| Crystal | System | Functional | Remark | Core-level Co 2p3/2 binding energy (from the Fermi level, calibrated to one measured line) [eV] |
|---|---|---|---|---|
| pristine CoSi2(111) terminated by a complete Si–Co–Si triple layer | surface Co atom (bonded to 7 Si, and to Cl of the adsorbate; 0.4 Å below the adsorbate-free surface's top heavy atom) beside intact adsorbed MoOCl4, surface coverage 0.91 nm⁻² | r2SCAN ΔSCF on r2SCAN+rVV10 geometries | its lab check passed, but had no case like this; partly dissociated, with a bond stretched by over 18%; its calibration, in a metal, may not carry over; at best metastable, as a reacted form is lower | 778.27 |